Calculated properties

Formula; Case; Method; Remark; Result
XeF2 adsorbed on fluorinated monoclinic ZrO2(-111), with 18.0 F per nm²; coverage 0.75 per nm², intact; ωB97M-V//r2SCAN+rVV10; "not checked against measurements; the surface is metastable, as it has a lower form; a bond of the surface opens"; adsorption energy E_ads (negative = exothermic) -1.06 eV
gas-phase reaction ZnCl(OSiH3) → ZnCl + OSiH3; -; PBE0-D3(BJ); not checked against measurements; "bond dissociation energy at 298 K (as an enthalpy) 404.8 kJ mol⁻¹; ΔrS(298 K, 1 bar) 148 J/(mol K)"
rutile-type TiO2 with 1 Al on the Ti sublattice and 1 F on the O sublattice per 16-formula-unit cell; lowest-energy config. found, stress = 0, SG Cm, ideal rutile axes, a ≤ b; DFT (LDA); "not checked against measurements; undoped rutile TiO2 comes out much too soft; includes local shifts around the defects"; "average a-axis polar displacement of titanium atoms 0.013 Å; avg. Ti polar shift ∥ b 0.013 Å; average c-axis polar displacement of titanium atoms 0.015 Å"
wurtzite AlN with In on 25% of the cation sites; stress-free, one quasi-random Al36In12N48 cell; DFT (r2SCAN); -; √(C_33^D/ρ) 8.96 km/s